Y4CoNi2Ga (space group Pmm2) / PET-OMat-S (machine-learned potential) / transverse sound velocity vt of the polycrystalline aggregate 1.889 km s⁻¹ / θD from the mean sound velocity 229.7 K
Cs2Tl3IBr4 (space group Cm, monoclinic) / PET-MAD-S 1.6+D3(BJ) (machine-learned potential) / transverse sound velocity vt of the polycrystalline aggregate 0.822 km s⁻¹ / θD from the mean sound velocity 79.57 K
Zn3SSeTe (space group Imm2, orthorhombic) / DFT-PBEsol / transverse sound velocity vt of the polycrystalline aggregate 2.327 km s⁻¹ / θD from the mean sound velocity 272.2 K
ordered Hf4Al0.5Ga1.5S (space group P1, triclinic) / PET-OMAD-S (machine-learned potential) / transverse sound velocity vt of the polycrystalline aggregate 2.367 km s⁻¹ / θD from the mean sound velocity 297.1 K
ScAl5As5Se (space group P1, triclinic) / DFT-PBEsol / transverse sound velocity vt of the polycrystalline aggregate 3.236 km s⁻¹ / θD from the mean sound velocity 404.4 K
ordered AgInTe1.5S0.5 (space group C2, monoclinic) / PET-MAD-S 1.6 (machine-learned potential) / transverse sound velocity vt of the polycrystalline aggregate 1.507 km s⁻¹ / θD from the mean sound velocity 160.2 K
CoPtCu (space group P4mm, tetragonal) / DFT-PBEsol / transverse sound velocity vt of the polycrystalline aggregate 2.400 km s⁻¹ / θD from the mean sound velocity 346.5 K
ordered Hf0.5Ti1.5Pt9In (space group I4mm, tetragonal) / PET-OMAD-S (machine-learned potential) / transverse sound velocity vt of the polycrystalline aggregate 2.269 km s⁻¹ / θD from the mean sound velocity 304.5 K
CoNi2CuPt (space group C2, monoclinic) / PET-OMat-S (machine-learned potential) / transverse sound velocity vt of the polycrystalline aggregate 2.551 km s⁻¹ / θD from the mean sound velocity 370.9 K
Zn3CdHg2S6 (space group P1, triclinic) / DFT-r2SCAN / transverse sound velocity vt of the polycrystalline aggregate 2.066 km s⁻¹ / θD from the mean sound velocity 244.9 K
Y2CoIr2Rh (space group C2/m) / DFT-HSE06 / transverse sound velocity vt of the polycrystalline aggregate 2.415 km s⁻¹ / θD from the mean sound velocity 314.9 K
Ir3Co4Pt (space group P4mm) / DFT-PBEsol / transverse sound velocity vt of the polycrystalline aggregate 3.001 km s⁻¹ / θD from the mean sound velocity 429.8 K
HfTi2Si3 (space group C2) / SevenNet-0 (machine-learned potential) / transverse sound velocity vt of the polycrystalline aggregate 3.033 km s⁻¹ / θD from the mean sound velocity 403.2 K
Cu4CdSn3Bi4 (space group P-43m, cubic) / MACE-MPA-0 (machine-learned potential) / transverse sound velocity vt of the polycrystalline aggregate 1.044 km s⁻¹ / θD from the mean sound velocity 121.1 K
Mg2YSc3Pd6 (space group I4mm, tetragonal) / MACE-MPA-0 (machine-learned potential) / transverse sound velocity vt of the polycrystalline aggregate 2.137 km s⁻¹ / θD from the mean sound velocity 271.9 K
ordered Ba2IrAl0.75Ga0.25 (space group R3m, rhombohedral) / DFT-PBEsol / transverse sound velocity vt of the polycrystalline aggregate 0.783 km s⁻¹ / θD from the mean sound velocity 80.52 K
BaSrLa8Mg2 (space group I4/mmm) / SevenNet-l3i5 (machine-learned potential) / transverse sound velocity vt of the polycrystalline aggregate 1.072 km s⁻¹ / θD from the mean sound velocity 107.9 K
Co5Ge3 (space group P6_3/mcm, hexagonal) / DFT-PBEsol / transverse sound velocity vt of the polycrystalline aggregate 2.365 km s⁻¹ / θD from the mean sound velocity 346.6 K
ordered ZnGeP1.5Sb0.5 (space group C2, monoclinic) / DFT-PBEsol / transverse sound velocity vt of the polycrystalline aggregate 3.037 km s⁻¹ / θD from the mean sound velocity 360.8 K
Hf3ZnO (space group Cmcm, orthorhombic) / DFT-PBEsol / transverse sound velocity vt of the polycrystalline aggregate 2.570 km s⁻¹ / θD from the mean sound velocity 339.0 K
ordered Ta0.5Nb0.5As0.75P1.25 (space group P1, triclinic) / PET-OMat-S (machine-learned potential) / transverse sound velocity vt of the polycrystalline aggregate 3.337 km s⁻¹ / θD from the mean sound velocity 427.5 K
ordered Zn0.75Hg0.25S0.75Te0.125Se0.125 (space group Imm2, orthorhombic) / Stillinger-Weber (force field) / transverse sound velocity vt of the polycrystalline aggregate 2.252 km s⁻¹ / θD from the mean sound velocity 266.2 K
Co2Pt2Ni3 (space group I4/mmm, tetragonal) / DFT-PBEsol / transverse sound velocity vt of the polycrystalline aggregate 2.670 km s⁻¹ / θD from the mean sound velocity 390.1 K
Co3NiAg2Al15 (space group Cm, monoclinic) / EAM (force field) (remark: doubtful: it relaxed to a cell whose proportions differ from the given one's by over 8%) / transverse sound velocity vt of the polycrystalline aggregate 2.944 km s⁻¹ / θD from the mean sound velocity 393.6 K